DFT results

The etch step (*Ge)2(*GeH)SiH + F2(g) → (*Ge)(*GeH)SiHF + *GeF (F2 breaking the Si-Ge back bond) on H-terminated Si₀.₅Ge₀.₅(100)-(2×1) with one H per dimer atom (cleavage of the 2.39 Å bond of the Si initially coordinated by H at 1.49 Å and Ge at 2.38, 2.39 and 2.45 Å, cell area 1.22 nm²) was studied in r2SCAN+rVV10 (remark: one random arrangement of the alloy), where its outward dipole difference per cell, μ_final − μ_initial, between the surfaces after and before the step, with any gaseous product desorbed equals -0.20 e Å.
Within r2SCAN+rVV10, the etch step (*O)3SiH + HCl(g) → (*O)2SiHCl + *OH (HCl breaking the Si-O back bond) on α-cristobalite SiO₂ cut along the (101) plane and hydroxylated to 4.9 Q³ Si–OH groups per nm² (in-plane cell area of 1.63 nm²) is found to have a dipole change Δμ per cell along the outward surface normal (adsorbed-product state minus starting surface) of 0.02 e Å.
The etch step (*N)2(*NH)Si(OH) + HF(g) + HF(g) → (*N)2(*NH)SiF + HF(g) + H2O(g) (HF replacing OH, with a second HF as the proton's relay) on β-phase Si₃N₄ (0001) surface functionalized with OH at 6.0 groups/nm² and NH at 6.0 groups/nm² (in-plane cell area of 1.50 nm²) was studied in r2SCAN+rVV10 (remark: the surface is metastable, as it has a lower form), where its outward dipole difference per cell, μ_final − μ_initial, between the surfaces after and before the step, with any gaseous product desorbed equals 0.04 e Å.
The etch step (*Ge)2(*GeH)GeF + HF(g) + HF(g) → (*Ge)2GeF2 + *GeH2 + HF(g) (HF breaking the Ge-Ge dimer bond, with a second HF as the proton's relay) on H-terminated Ge(100)-(2×1) (one H per dimer atom) (in-plane cell area of 1.28 nm²) was studied in r2SCAN+rVV10, where its change in the slab's outward dipole per simulation cell on going from the unreacted surface to the saddle point equals 0.13 e Å and its outward dipole difference per cell, μ_final − μ_initial, between the surfaces after and before the step, with any gaseous product desorbed equals -0.03 e Å.